Fe₃Al₂Si₄ (space group Cmcm, #63) by r2SCAN meta-GGA => density of states within about 0.4 eV of the Fermi level 0.263 states/eV per atom
paramontroseite VO2 (space group Pnma), -2.4% biaxial strain in the (010) plane by r2SCAN meta-GGA => density of states within about 0.4 eV of the Fermi level 0.410 states/eV per atom, spin polarisation near the Fermi level 99.89 %, largest spin moment on one atom 0.832 μB, energy relative to the unstrained cell 6.893 meV/atom, mean in-plane stress, positive in tension -4.544 GPa
AgGaSnSe₄ (space group Imma, #74) by DFT (PBEsol) (remark: doubtful: the average over energy may be far from the value at the Fermi level itself, and can even change the other way) => density of states within about 0.4 eV of the Fermi level 0.279 states/eV per atom
WCo2Rh (space group I4/mmm), at 5 GPa by WC (remark: doubtful: the run may have ended in a false, metastable or unconverged electronic or spin state) => density of states within about 0.4 eV of the Fermi level 1.585 states/eV per atom, largest spin moment on one atom 0.000 μB